Calculated properties

[r²SCAN] Ti5Al2C3 in R-3m, face: (0 0 1): surface energy of the lowest termination of (001) = 1.83 J/m², work function of the lowest termination of (001) = 4.25 eV